DFT (PBEsol) gives Ir_6/β-Si₃N₄(10-10), NH₂ density 4.5 nm⁻², NH density 4.5 nm⁻² (most stable configuration found, no reaction with the surface) (remark: the same calculation in r2SCAN+rVV10 missed its lab check; may include a change of the surface itself; an atom lies within the surface; rests on an intact structure that is metastable against reacting with the surface) an energy to split into adsorbed clusters of 4 and 2 atoms of 3.91 eV and an energy to split into adsorbed clusters of 3 and 3 atoms of 4.36 eV.